{"compound": "Th2CmO6", "space_group": "P-3m1", "method": "r²SCAN", "colour CIELAB (L*)": 45, "colour CIELAB (a*)": 1, "colour CIELAB (b*)": 0.00, "colour CIELAB (C*)": 1}
{"compound": "Ca₂N₂Rh", "space_group": "I4/mmm", "method": "r²SCAN", "colour CIELAB (L*)": 73, "colour CIELAB (a*)": -5, "colour CIELAB (b*)": -1, "colour CIELAB (C*)": 5}
{"compound": "Al₄Ir₅Mg", "space_group": "P4/mmm", "method": "r²SCAN", "colour CIELAB (L*)": 73, "colour CIELAB (a*)": 1, "colour CIELAB (b*)": 3, "colour CIELAB (C*)": 3}
{"compound": "LaMg2Sb2", "space_group": "P-3m1", "method": "r2SCAN+rVV10", "colour CIELAB (L*)": 67, "colour CIELAB (a*)": -5, "colour CIELAB (b*)": -3, "colour CIELAB (C*)": 6}
{"compound": "Au₅GeMg", "space_group": "P4/mmm", "method": "r²SCAN", "colour CIELAB (L*)": 89, "colour CIELAB (a*)": 0.00, "colour CIELAB (b*)": 10, "colour CIELAB (C*)": 10}
{"compound": "BaCa2MgIn4", "space_group": "R-3m", "method": "r²SCAN", "colour CIELAB (L*)": 85, "colour CIELAB (a*)": -2, "colour CIELAB (b*)": 7, "colour CIELAB (C*)": 8}
{"compound": "Mg₂RuSc₂", "space_group": "I4/mmm", "method": "r²SCAN", "colour CIELAB (L*)": 80, "colour CIELAB (a*)": 0.00, "colour CIELAB (b*)": 6, "colour CIELAB (C*)": 6}
{"compound": "AlInMgY", "space_group": "Pmmm", "method": "r²SCAN", "colour CIELAB (L*)": 84, "colour CIELAB (a*)": -2, "colour CIELAB (b*)": -1, "colour CIELAB (C*)": 2}
{"compound": "Ge₃NiPr", "space_group": "Cmmm", "method": "r²SCAN", "colour CIELAB (L*)": 77, "colour CIELAB (a*)": -1, "colour CIELAB (b*)": 4, "colour CIELAB (C*)": 4}
{"compound": "GaIr₂Mn₄Si", "space_group": "P-4m2", "method": "r²SCAN", "colour CIELAB (L*)": 76, "colour CIELAB (a*)": 2, "colour CIELAB (b*)": -4, "colour CIELAB (C*)": 4}
{"compound": "Sc4MgPdCu2", "space_group": "R-3m", "method": "r²SCAN", "colour CIELAB (L*)": 74, "colour CIELAB (a*)": -1, "colour CIELAB (b*)": 7, "colour CIELAB (C*)": 7}
{"compound": "La2AuSe", "space_group": "Cmcm", "method": "r2SCAN+rVV10", "colour CIELAB (L*)": 69, "colour CIELAB (a*)": 5, "colour CIELAB (b*)": 18, "colour CIELAB (C*)": 19}
{"compound": "GaIr₂Sr₂Zn", "space_group": "Ibam", "method": "r²SCAN", "colour CIELAB (L*)": 80, "colour CIELAB (a*)": -1, "colour CIELAB (b*)": -2, "colour CIELAB (C*)": 3}
{"compound": "Fe3Sn", "space_group": "Pmmn", "method": "r²SCAN", "colour CIELAB (L*)": 76, "colour CIELAB (a*)": 2, "colour CIELAB (b*)": 1, "colour CIELAB (C*)": 2}
{"compound": "Y2MgRu5Si2", "space_group": "P4/mbm", "method": "r²SCAN", "colour CIELAB (L*)": 72, "colour CIELAB (a*)": -1, "colour CIELAB (b*)": -1, "colour CIELAB (C*)": 2}
{"compound": "B₆V₂W", "space_group": "P6/mmm", "method": "r²SCAN", "colour CIELAB (L*)": 82, "colour CIELAB (a*)": 4, "colour CIELAB (b*)": 8, "colour CIELAB (C*)": 9}